CCSD(T) with measured sublimation enthalpies run on the reaction Ru(CH2CHCHCH2)(PhEt)(g) + 4 CH3OH(g) → Ru(s) + 6 C2H4(g) + 4 HCHO(g), PhEt: ethylbenzene finished: 298 K reaction enthalpy = 4.99 eV
ωB97M-V with measured sublimation enthalpies run on the reaction Ir(C2H4)2(acac)(g) + 13/2 H2(g) → Ir(s) + 2 CO(g) + 7 CH4(g), acac: acetylacetonate (remark: this method missed its lab check) finished: 298 K reaction enthalpy = -5.47 eV
CCSD(T) with measured sublimation enthalpies and rev-vdW-DF2's formation energy of the solid run on reaction Ti(C6H6)2(g) + 14 H2(g) + 2 SiH4(g) → TiSi2(s) + 12 CH4(g) finished: 298 K reaction enthalpy = -13.28 eV
ωB97M-V with measured sublimation enthalpies run on reaction Co(tmeda)Cl2(g) + 2 AlH3(N(CH3)3)(g) → Co(s) + 2 AlCl(g) + CH3N(CH3)CHCHN(CH3)CH3(g) + 2 N(CH3)3(g) + 4 H2(g), tmeda: tetramethylethylenediamine (remark: this method missed its lab check) finished: 298 K reaction enthalpy = 3.33 eV
ωB97M(2) with measured sublimation enthalpies run on reaction Cu(P(CH3)3)(acac)(g) + Al(CH3)3(g) → Cu(s) + Al(acac)(CH3)2(g) + P(CH3)3(g) + CH3(g), acac: acetylacetonate (remark: the same calculation in ωB97M-V missed its lab check) finished: 298 K reaction enthalpy = -0.26 eV
ωB97M-V with measured sublimation enthalpies run on reaction Ni(CH2CHCH2)Cp(g) + 4 N2H4(g) → Ni(s) + 8 HCN(g) + 9 H2(g) (remark: this method missed its lab check) finished: 298 K reaction enthalpy = 4.98 eV
CCSD(T) with measured sublimation enthalpies run on deposition of solid W from WBr5 vapor and 5/3 equiv of gaseous Al(CH3)3 with 5/3 AlBr3 and 5/2 C2H6 as gaseous byproducts finished: 298 K reaction enthalpy = -6.26 eV
ωB97M(2) with measured sublimation enthalpies run on the reaction RhCp(CO)2(g) + 29/6 O3(g) → Rh(s) + 7 CO2(g) + 5/2 H2O(g) (remark: the same calculation in ωB97M-V missed its lab check) finished: 298 K reaction enthalpy = -41.34 eV
ωB97M-V with measured sublimation enthalpies and rev-vdW-DF2's formation energy of the solid run on the reaction NiCp2(g) + SiH2I2(g) → NiSi(s) + 2 CpH(g) + I2(g) (remark: this method missed its lab check) finished: 298 K reaction enthalpy = -0.48 eV